1. Ti4Se5 [#87]: TM average volume per atom 18.3 Å^3/atom